| Crystal | Theory | Remark | Terrace migration energy for hopping, upper terrace [eV] | Hopping activation energy along the base of the step [eV] | Energy barrier for an adatom at the upper step edge to hop down to the lower terrace [eV] | Excess energy of the hop-down transition state over the terrace-hop transition state [eV] | Exchange barrier for interlayer transport down the step, measured from the upper-edge site [eV] | ΔE_ES for the exchange mechanism, E_TS(descent) − E_TS(terrace) [eV] |
|---|---|---|---|---|---|---|---|---|
| isolated Cu adatom at a close-packed step edge of Au(100) | r2SCAN+rVV10 | this method missed its lab check on barriers | 0.855 | 0.563 | 1.039 | 0.180 | 0.441 | -0.417 |
| one Zr adatom at the triangular-microfaceted B step of the Rh(111) surface | RPBE | the same calculation in r2SCAN+rVV10 missed its lab check on barriers | 0.267 | 0.280 | 0.872 | 0.755 | 0.238 | 0.121 |